Simulation summary

Task: estimate the r2SCAN + SOC + Boltzmann transport with a constant mean free path result for Nb₂B₃ in Cmcm (r2SCAN structure, axes c < a < b) (remark: not checked against measurements).
Answer: three-axis average of the transverse orbital MR at a field-mean free path product of 100 T nm 2.1 %, three-axis average of the transverse orbital MR at a field-mean free path product of 1000 T nm 51 %, longitudinal orbital MR (three-axis average, field × mean free path = 100 T nm) 0.96 % and longitudinal orbital MR (three-axis average, field × mean free path = 1000 T nm) 18 %